DFT results

Sr2MgReO6 (space group Fm-3m), S substituting for O, 1 in 24 | r²SCAN | electronic DOS in a window of about ±0.4 eV centered on the Fermi energy 0.240 states/eV per atom | electron spin polarization in an energy window around EF 88.63 % | total magnetization of the cell 4 μ_B | maximum local spin moment 0.544 μ_B